| formula | symmetry | functional | result |
|---|---|---|---|
| orthorhombic Tl2TiO5 | Pnma | HSE06 | theoretical bandgap energy 1.9 eV |
| Ca2Ta5C6 | R-3m | r2SCAN | mean atomic volume 13 Å³ per atom |